DFT results

At the r2SCAN level, Mn3Pt12Sb (space group P4/mmm) shows a Sb 5p electron count per atom (filled states) of 3.0 and an occupied Sb 5p band centre relative to EF of -5.83 eV.
At the r2SCAN+rVV10 level, LaZrSb3 (space group Pbcm) shows a La 5d electron count per atom (filled states) of 2.2, a La 4f electron count per atom (filled states) of 0.2, an occupied La 4f band centre relative to EF of -1.63 eV, a Zr 4d electron count per atom (filled states) of 3.1, an occupied Zr 4d band centre relative to EF of -2.03 eV and a Sb 5s electron count per atom (filled states) of 1.6.
At the r2SCAN+U+rVV10 level, C14H26CoO20S2 (space group P-1) shows an O 2p electron count per atom (filled states) of 4.9, a normalized first moment of the occupied O 2p projected density of states about the VBM of -4.42 eV, a S 3p electron count per atom (filled states) of 1.5 and a normalized first moment of the occupied S 3p projected density of states about the VBM of -7.34 eV.
According to r2SCAN, CuAuNb2S4 (space group P-3m1) has a S 3p electron count per atom (filled states) of 4.5 and a normalized first moment of the occupied S 3p projected density of states about the VBM of -4.50 eV.
According to r2SCAN+rVV10, Na3PaPu2Se6 (space group C2/m) has a Pa 6d electron count per atom (filled states) of 2.4, a Pa 5f electron count per atom (filled states) of 1.8, an occupied Pa 5f band centre relative to EF of -1.38 eV, a Pu 6d electron count per atom (filled states) of 1.9, a Pu 5f electron count per atom (filled states) of 5.5 and an occupied Pu 5f band centre relative to EF of -0.91 eV.
According to r2SCAN, TlAgZrF6 (space group P312) has a Zr 4d electron count per atom (filled states) of 1.5, a normalized first moment of the occupied Zr 4d projected density of states about the VBM of -4.69 eV, a F 2p electron count per atom (filled states) of 5.6 and a normalized first moment of the occupied F 2p projected density of states about the VBM of -3.67 eV.
At the r2SCAN level, GaRhO3 (space group R-3) shows an O 2p electron count per atom (filled states) of 4.9 and a normalized first moment of the occupied O 2p projected density of states about the VBM of -4.43 eV.
According to r2SCAN, Cu4ScTe4 (space group I-42m) has a Te 5p electron count per atom (filled states) of 4.7 and an occupied Te 5p band centre relative to EF of -2.87 eV.
At the r2SCAN level, LaFe4Ge6 (space group I-42m) shows a Ge 4s electron count per atom (filled states) of 1.5, an occupied Ge 4s band centre relative to EF of -8.81 eV, a Ge 4p electron count per atom (filled states) of 2.7 and an occupied Ge 4p band centre relative to EF of -3.53 eV.
At the r2SCAN level, La5Bi2O12 (space group C2/m) shows a Bi 6p electron count per atom (filled states) of 1.1, an occupied Bi 6p band centre relative to EF of -5.86 eV, an O 2p electron count per atom (filled states) of 4.8 and an occupied O 2p band centre relative to EF of -3.42 eV.
At the r2SCAN level, Fe5Ni6Zn (space group Immm) shows a Fe 3d electron count per atom (filled states) of 6.7, an occupied Fe 3d band centre relative to EF of -3.18 eV, a Ni 3d electron count per atom (filled states) of 8.8, an occupied Ni 3d band centre relative to EF of -2.36 eV, a Zn 3d electron count per atom (filled states) of 9.9 and an occupied Zn 3d band centre relative to EF of -7.59 eV.
At the r2SCAN level, In4Sn2Bi (space group R-3m) shows an In 5s electron count per atom (filled states) of 1.4, an occupied In 5s band centre relative to EF of -4.44 eV, an In 5p electron count per atom (filled states) of 1.7, an occupied In 5p band centre relative to EF of -3.78 eV, a Sn 5s electron count per atom (filled states) of 1.7 and an occupied Sn 5s band centre relative to EF of -6.45 eV.
At the r2SCAN+U level, Sr16Cu8O23 (space group P-1) shows a Cu 3d electron count per atom (filled states) of 9.4, a normalized first moment of the occupied Cu 3d projected density of states about the VBM of -3.85 eV, an O 2p electron count per atom (filled states) of 5.3 and a normalized first moment of the occupied O 2p projected density of states about the VBM of -2.45 eV.
According to r2SCAN+rVV10, Cs3SbSeS3 (space group R3c) has a Cs 5p electron count per atom (filled states) of 6.0, a normalized first moment of the occupied Cs 5p projected density of states about the VBM of -7.53 eV, a Sb 5s electron count per atom (filled states) of 1.4, a normalized first moment of the occupied Sb 5s projected density of states about the VBM of -9.98 eV, a Sb 5p electron count per atom (filled states) of 2.5 and a Se 4p electron count per atom (filled states) of 4.8.
At the r2SCAN level, Ta2FePt9 (space group P4/mmm) shows a Ta 5d electron count per atom (filled states) of 3.8, an occupied Ta 5d band centre relative to EF of -4.55 eV, a Fe 3d electron count per atom (filled states) of 6.4, an occupied Fe 3d band centre relative to EF of -3.73 eV, a Pt 5d electron count per atom (filled states) of 8.9 and an occupied Pt 5d band centre relative to EF of -4.23 eV.
According to r2SCAN, Ca2CoAl4Ge2 (space group I4/mmm) has a Co 3d electron count per atom (filled states) of 8.2, an occupied Co 3d band centre relative to EF of -1.61 eV, an Al 3p electron count per atom (filled states) of 2.1, an occupied Al 3p band centre relative to EF of -3.83 eV, a Ge 4s electron count per atom (filled states) of 1.5 and an occupied Ge 4s band centre relative to EF of -8.36 eV.
According to r2SCAN, MgPd8Pt2 (space group C2/m) has a Pd 4d electron count per atom (filled states) of 9.3, an occupied Pd 4d band centre relative to EF of -2.59 eV, a Pt 5d electron count per atom (filled states) of 9.0 and an occupied Pt 5d band centre relative to EF of -2.99 eV.
At the r2SCAN level, Co3Ir2 (space group C2/m) shows a Co 3d electron count per atom (filled states) of 7.7, an occupied Co 3d band centre relative to EF of -2.92 eV, an Ir 5d electron count per atom (filled states) of 8.0 and an occupied Ir 5d band centre relative to EF of -3.64 eV.
At the r2SCAN level, Y12Ni5Bi (space group Immm) shows a Bi 6p electron count per atom (filled states) of 3.9 and an occupied Bi 6p band centre relative to EF of -3.03 eV.
At the r2SCAN level, Sr3Zn3Bi (space group P6_3/m) shows a Zn 3d electron count per atom (filled states) of 10, an occupied Zn 3d band centre relative to EF of -7.47 eV, a Bi 6s electron count per atom (filled states) of 1.9, an occupied Bi 6s band centre relative to EF of -10.48 eV, a Bi 6p electron count per atom (filled states) of 4.9 and an occupied Bi 6p band centre relative to EF of -1.90 eV.
At the r2SCAN+rVV10 level, C8H11Cl2NPtSe (space group P-1) shows a N 2p electron count per atom (filled states) of 3.9, a normalized first moment of the occupied N 2p projected density of states about the VBM of -6.73 eV, a H 1s electron count per atom (filled states) of 0.6, a normalized first moment of the occupied H 1s projected density of states about the VBM of -6.16 eV, a Pt 5d electron count per atom (filled states) of 8.6 and a normalized first moment of the occupied Pt 5d projected density of states about the VBM of -1.79 eV.
According to r2SCAN, Y4Zn5Ge6 (space group Cmc21) has an Y 4d electron count per atom (filled states) of 2.2, an occupied Y 4d band centre relative to EF of -3.07 eV, a Zn 3d electron count per atom (filled states) of 9.9, an occupied Zn 3d band centre relative to EF of -8.04 eV, a Ge 4s electron count per atom (filled states) of 1.5 and an occupied Ge 4s band centre relative to EF of -9.18 eV.
At the r2SCAN level, ErFe2Ge2 (space group I4/mmm) shows an Er 5d electron count per atom (filled states) of 2.3, an occupied Er 5d band centre relative to EF of -2.93 eV, a Fe 3d electron count per atom (filled states) of 6.7, an occupied Fe 3d band centre relative to EF of -2.78 eV, a Ge 4s electron count per atom (filled states) of 1.3 and an occupied Ge 4s band centre relative to EF of -9.51 eV.
According to r2SCAN, Cd3Zn3(BO3)4 (space group R3) has a Cd 4d electron count per atom (filled states) of 9.9, a normalized first moment of the occupied Cd 4d projected density of states about the VBM of -6.57 eV, a Zn 3d electron count per atom (filled states) of 9.9, a normalized first moment of the occupied Zn 3d projected density of states about the VBM of -4.28 eV, a B 2p electron count per atom (filled states) of 1.0 and a normalized first moment of the occupied B 2p projected density of states about the VBM of -4.61 eV.